N12 run on tetragonal TiRh₄Al₃ (space group P4/mmm) finished: cell volume per atom = 13.5 A^3/atom
GGA-PBEsol run on rhombohedral CdAl₄P₄Se (space group R3m) finished: cell volume per atom = 21.7 A^3/atom
HSE06 run on monoclinic Au₂SiS₃ (space group Cc) finished: cell volume per atom = 23.8 A^3/atom
GGA-PBEsol run on tetragonal NbV₃Au₄ (space group I4/mmm) (remark: doubtful) finished: cell volume per atom = 15.6 A^3/atom